Crystal; System; Theory; Remark; Result
non-crystalline In–Ga–Zn oxide with [In]:[Ga]:[Zn] = 2:1:2; "Zn atom (bonded to 4 O; 3.74 Å from the defect) at interstitial H (charge -1; as a hydroxyl; nearest metals Ga at 2.5 Å, Ga at 2.6 Å, Zn at 2.7 Å, Zn at 2.7 Å and Zn at 3.0 Å)"; r2SCAN meta-GGA; "such values missed their lab check; a learned potential made the glass; it may ionize in a larger cell; metals trap two of the electrons, and in HSE06 such forms are almost never as stable as charge +1; includes a lasting rearrangement of the glass"; "zinc-67 quadrupolar coupling C_Q -17.0 MHz; asymmetry ηQ of the quadrupole coupling tensor 0.52"
non-crystalline In–Ga–Zn oxide with [In]:[Ga]:[Zn] = 1:1:4; "H atom (neighbours Zn at 1.80 Å (which has 3 O), Zn at 1.83 Å (3 O), Zn at 1.99 Å (3 O); nearest O at 2.68 and 2.71 Å; H at 2.27 Å) at an O vacancy holding two H (charge +1; as two H on metals; the missing O was bonded to 1 In and 3 Zn; nearest metals Zn at 1.8 Å, Zn at 1.9 Å, Zn at 2.1 Å, In at 2.6 Å and Ga at 3.2 Å)"; LAK on r²SCAN geometries; "a learned potential made the glass; this form is never the stable one in HSE06"; Ns↑ − Ns↓ in the atom's PAW sphere 0.068 electrons
Ru(0001), with a full layer of H in fcc hollows; "N atom (in C11H24HfN3, which has no bond to the surface; bonded to 2 C and Hf; one of 2 alike) of reacted HfCp(NMe2)3 (turned into C11H24HfN3 (with H from the slab, with no bond to the surface)), coverage 0.99 per nm²"; r²SCAN ΔSCF on r²SCAN+rVV10 geometries; "not checked against measurements; other products may be lower; the hole is probably overscreened in this small cell; a charge-transfer final state, so the main line may lie higher"; "ΔBE(N 1s) vs. N bonded to 2 C and Hf in HfCp(NMe2)3(g) (adsorbate-free surface work function added) 1.24 eV; final-state (screening) part of the N 1s shift (relative to N bonded to 2 C and Hf in gaseous HfCp(NMe2)3, after adding the adsorbate-free surface's work function) -1.41 eV"
gas-phase reaction WCl5 + HOSiH2OSiH2OH → W(OSiH2OSiH2OH)Cl4 + HCl; "second reactant: a molecular model of a pair of neighbouring silanols; surface modeled: silica"; transition-state theory with Eckart tunneling on PW6B95-D3(BJ)//ωB97X-D3(BJ); "not checked against measurements; a proton relay through the neighboring OH wasn't searched, and can be far lower; overstated, as the saddle lies below the reactants; strong spin-orbit coupling is left out"; "base-10 logarithm of the limiting high-pressure rate constant k∞ in cm³ molecule⁻¹ s⁻¹ at 100 °C -13.9; base-10 logarithm of the limiting high-pressure rate constant k∞ in cm³ molecule⁻¹ s⁻¹ at 200 °C -14.4; base-10 logarithm of the limiting high-pressure rate constant k∞ in cm³ molecule⁻¹ s⁻¹ at 300 °C -14.6; base-10 logarithm of the limiting high-pressure rate constant k∞ in cm³ molecule⁻¹ s⁻¹ at 400 °C -14.8"
the reaction C2H5* + O* → C2H4* + OH* on Mo(110); -; harmonic transition-state theory on rev-vdW-DF2; this method missed its lab check on barriers; "log10(kf/s⁻¹) at 200 °C, per site at unit coverages 1.0; log10(kf/s⁻¹) at 300 °C, per site at unit coverages 3.1; log10(kf/s⁻¹) at 400 °C, per site at unit coverages 4.6; 300 °C reverse rate constant per site at unit coverages, log10(k/s⁻¹) 8.0"
Zn-doped tetragonal (P42/nmc) ZrO₂ with Zn on 3.12% of cation sites and compensating vacancies on 1.56% of O sites; in-plane lattice fixed to the polar phase's (111) plane at -2% biaxial strain, most stable orientation of this phase, one Zr₃₁ZnO₆₃ special quasirandom structure; HSE06 on r²SCAN+rVV10 geometries; not checked against measurements; theoretical energy gap (counting any defect levels) 5.59 eV
gas-phase reaction La(NEt2)3 + NH3 → La(NH2)(NEt2)2 + HNEt2; -; transition-state theory on r²SCAN-D4//PBE0-D3(BJ); "not checked against measurements; the saddle lies below the separated products; the reactants first form a complex; the barrier from the reactants' complex may be much higher"; "log10 of the rate per molecule in s⁻¹ at a co-reactant partial pressure of 100 Pa and 200 °C 6.7; log10 of the rate per molecule in s⁻¹ at a co-reactant partial pressure of 100 Pa and 300 °C 6.0; log10 of the rate per molecule in s⁻¹ at a co-reactant partial pressure of 100 Pa and 400 °C 5.5"
amorphous In-Ga-Zn oxide (In:Ga:Zn = 1:3:6); "O atom (bonded to 1 In, 1 Ga and 1 Zn; 2.44 Å from the defect) at an O vacancy holding two H (charge +2; as one H on metal and a hydroxyl; the missing O was bonded to 1 In, 1 Ga and 1 Zn; nearest metals Ga at 2.1 Å, Zn at 2.5 Å, In at 2.7 Å, Zn at 3.3 Å and Ga at 3.5 Å)"; HSE06 on r²SCAN geometries; "such values missed their lab check; a learned potential made the glass"; nuclear quadrupole coupling constant C_Q of ¹⁷O 4.50 MHz
free-standing single layer of MoSi₂N₄ with one Si atom missing; -; HSE06 hybrid DFT; "the spin is unsure; such sites, shapes and spins missed their lab check"; "net spin magnetic moment (q = 0) 2 μB; net spin magnetic moment (q = -2) 0.0 μB"
hydrogenated amorphous silicon, with 10% H (modelled as H12Si108); one HF molecule, at one cell's bottleneck, in a ring of 7 Si atoms, centred 1.93 Å from the nearest atom of the undisturbed glass, closest contact H to Si 1.87 Å, at the transition state; r²SCAN+rVV10; "a learned potential made the glass; for the intact gas, which may also react with the glass"; "ω_harm of the guest (highest mode, fixed host) 1960 cm-1; harmonic wavenumber ν̃ of the 2nd highest guest mode in a rigid glass matrix 640 cm-1; rigid-host harmonic frequency ω of guest mode 3 (in descending order of frequency) 470 cm-1; 4th highest harmonic vibrational wavenumber of the guest in the rigid glass 300 cm-1; 5th highest harmonic vibrational wavenumber of the guest in the rigid glass 250 cm-1"
model 2 of the a-SiO₂/a-InGaZnO₄ interface with a nearby oxygen vacancy; 5.4 Å into the amorphous SiO2 from interface 1, total charge 0, reaction: Si-Si + H2 → Si-H + H-Si; RPBE; "one path at one site in one model; may include a change elsewhere in the stack; not checked against measurements"; "initial-state energy relative to the isolated neutral site and gas-phase H₂ 0.74 eV; apparent activation energy relative to the separated neutral site and gas-phase H₂ 2.68 eV; EFS relative to neutral site + H₂(g) 0.33 eV"
beta-N₄Si₃; Ti_Si-V_N pair, charge 0, spin 1/2, on the N site with 3 Si at a mean 1.73 Å, about Cs symmetry, nucleus: N with 2 Si at 1.71 Å and 1 Ti at 2.00 Å, 2.0 Å from the atom with the most spin; r²SCAN on HSE06 geometries; -; "quadrupolar coupling constant CQ for nitrogen-14 -1.65 MHz; atomic spin population (Voronoi partitioning) 0.057 electrons"